r2SCAN gives Fe2MnAl in Immm a number of electrons in occupied 3d states per Fe atom of 6.8, a Fe 3d-band center vs. EF (occupied states) of -2.53 eV, a number of electrons in occupied 3d states per Mn atom of 5.7, a Mn 3d-band center vs. EF (occupied states) of -2.77 eV, a number of electrons in occupied 3p states per Al atom of 2.7 and an Al 3p-band center vs. EF (occupied states) of -3.60 eV.
r2SCAN predicts that SrScSi4N7 in P63mc has a number of electrons in occupied 3d states per Sc atom of 1.3, a centroid of the occupied Sc 3d PDOS (E_VBM = 0) of -3.02 eV, a number of electrons in occupied 3p states per Si atom of 1.1, a centroid of the occupied Si 3p PDOS (E_VBM = 0) of -5.10 eV, a number of electrons in occupied 2p states per N atom of 4.5 and a centroid of the occupied N 2p PDOS (E_VBM = 0) of -3.45 eV.
r²SCAN+rVV10 gives Tl3Mn2PaTe6 in C2/m a number of electrons in occupied 6s states per Tl atom of 1.9, a centroid of the occupied Tl 6s PDOS (E_VBM = 0) of -5.02 eV, a number of electrons in occupied 6p states per Tl atom of 1.1, a number of electrons in occupied 3d states per Mn atom of 5.4, a centroid of the occupied Mn 3d PDOS (E_VBM = 0) of -3.31 eV and a number of electrons in occupied 6d states per Pa atom of 2.8.
r2SCAN gives AgMnCr4S8 in F-43m a number of electrons in occupied 3p states per S atom of 4.7 and a S 3p-band center vs. EF (occupied states) of -3.19 eV.
r2SCAN gives Y3ScIn in Cmcm a number of electrons in occupied 4d states per Y atom of 2.1, an Y 4d-band center vs. EF (occupied states) of -1.11 eV, a number of electrons in occupied 3d states per Sc atom of 1.7, a Sc 3d-band center vs. EF (occupied states) of -0.89 eV, a number of electrons in occupied 5s states per In atom of 1.2 and an In 5s-band center vs. EF (occupied states) of -5.69 eV.
r2SCAN gives Ti4TaCo in Cmmm a number of electrons in occupied 3d states per Ti atom of 3.0, a Ti 3d-band center vs. EF (occupied states) of -1.42 eV, a number of electrons in occupied 5d states per Ta atom of 4.1, a Ta 5d-band center vs. EF (occupied states) of -2.00 eV, a number of electrons in occupied 3d states per Co atom of 7.8 and a Co 3d-band center vs. EF (occupied states) of -2.62 eV.
r2SCAN gives Zr3Fe2Cu2P4 in P-3m1 a number of electrons in occupied 3p states per P atom of 3.9 and a P 3p-band center vs. EF (occupied states) of -5.01 eV.
r2SCAN predicts that BaSrPdO4 in I4mm has a number of electrons in occupied 5p states per Ba atom of 5.9, a Ba 5p-band center vs. EF (occupied states) of -10.74 eV, a number of electrons in occupied 4d states per Pd atom of 7.9, a Pd 4d-band center vs. EF (occupied states) of -3.69 eV, a number of electrons in occupied 2p states per O atom of 5.1 and an O 2p-band center vs. EF (occupied states) of -1.95 eV.